Computed values

Cl atom elimination from TeCl2 upon gas-phase electron capture to leave the TeCl⁻ anion by PBE0-D3(BJ)//ωB97X-D3(BJ) (remark: not checked against measurements) → thermochemical threshold energy at 0 K 0.30 eV
ionizing collision of an electron with a free SiF2Cl molecule producing SiF2 + Cl⁺ + 2e by B2GP-PLYP-D3(BJ)//ωB97X-D3(BJ) (remark: not checked against measurements) → thermochemical threshold energy at 0 K 15.52 eV
the gas-phase dissociative electron attachment e⁻ + Ti(SiMe3)Cl3 → Ti(SiMe3)Cl2 + Cl⁻ by B2GP-PLYP-D3(BJ)//ωB97X-D3(BJ) (remark: not checked against measurements) → thermochemical threshold energy at 0 K 1.14 eV
gas-phase dissociative electron attachment e⁻ + Nb(O)Me → NbO + CH3⁻ by PBE0-D3(BJ)//ωB97X-D3(BJ) (remark: not checked against measurements) → thermochemical threshold energy at 0 K 2.57 eV
the gas-phase dissociative electron attachment e⁻ + MoF4(NH2) → MoF3(NH2)⁻ + F by PBE0-D3(BJ)//ωB97X-D3(BJ) (remark: not checked against measurements) → thermochemical threshold energy at 0 K 3.04 eV
the gas-phase dissociative ionization e⁻ + GaH3(NHMe2) → GaH2(NHMe2)⁺ + H + 2 e⁻ by ωB97M-V//ωB97X-D3(BJ) (remark: not checked against measurements) → thermochemical threshold energy at 0 K 8.90 eV
the gas-phase dissociative ionization e⁻ + GeMeI2 → GeMeI⁺ + I + 2 e⁻ by CCSD(T)//ωB97X-D3(BJ) (remark: not checked against measurements) → thermochemical threshold energy at 0 K 9.87 eV
the gas-phase dissociative ionization e⁻ + SiEtF3 → SiF3⁺ + C2H5 + 2 e⁻ by r2SCAN-D4//ωB97X-D3(BJ) (remark: not checked against measurements) → thermochemical threshold energy at 0 K 13.07 eV
ionizing collision of an electron with a free GaCl2(PH3) molecule producing GaCl(PH3) + Cl⁺ + 2e by CCSD(T)//ωB97X-D3(BJ) (remark: not checked against measurements) → thermochemical threshold energy at 0 K 15.18 eV
gas-phase ion-pair formation e⁻ + MoO2Cl(NMe2) → MoO2Cl⁻ + NMe2⁺ + e⁻ by ωB97M-V//ωB97X-D3(BJ) (remark: not checked against measurements; a ground state's spin is unsure; the ion is taken intact, though it has a lower isomer) → thermochemical threshold energy at 0 K 9.79 eV
gas-phase dissociative ionization e⁻ + Bi(vinyl)3 → Bi(vinyl)2 + C2H3⁺ + 2 e⁻ by PBE0-D3(BJ)//ωB97X-D3(BJ) (remark: not checked against measurements) → thermochemical threshold energy at 0 K 11.02 eV
gas-phase dissociative ionization e⁻ + GaCpMe → GaCp + CH3⁺ + 2 e⁻ by ωB97M-V//ωB97X-D3(BJ) (remark: not checked against measurements) → thermochemical threshold energy at 0 K 9.97 eV
the gas-phase dissociative electron attachment e⁻ + GaH2I → GaHI⁻ + H by CCSD(T)//ωB97X-D3(BJ) (remark: not checked against measurements) → thermochemical threshold energy at 0 K 1.06 eV
the gas-phase dissociative ionization e⁻ + Ir(acac)(C2H4) → Ir(C2H4) + acac⁺ (rearranged) + 2 e⁻, acac: acetylacetonato by B2GP-PLYP-D3(BJ)//ωB97X-D3(BJ) (remark: not checked against measurements) → thermochemical threshold energy at 0 K 12.11 eV
gas-phase dissociative electron attachment e⁻ + Ru(MeCp)H → Ru(MeCp)⁻ + H by r2SCAN-D4//ωB97X-D3(BJ) (remark: not checked against measurements; a ground state's spin is unsure) → thermochemical threshold energy at 0 K 2.64 eV
ionizing collision of an electron with a free HfF(NH2) molecule producing Hf(NH2) + F⁺ + 2e by ωB97M-V//ωB97X-D3(BJ) (remark: not checked against measurements; the spin-orbit correction may lower a closed shell slightly too much) → thermochemical threshold energy at 0 K 24.27 eV